| Crystal | Space group | Functional | G [GPa] | Young modulus [GPa] |
|---|---|---|---|---|
| ZnBe3Te4 | Pmn21 | r2SCAN+rVV10 | 37 | 92 |
| Li2Ga2TiGeO8 | P212121 | r2SCAN | 78 | 199 |
| calcium tantalum oxide CaTa$_{4}$O$_{11}$ | P6$_{3}$22 | r2SCAN | 57 | 155 |
| Sb$_{4}$Se$_{3}$Te$_{3}$ | Cm | r2SCAN+rVV10 | 20 | 50 |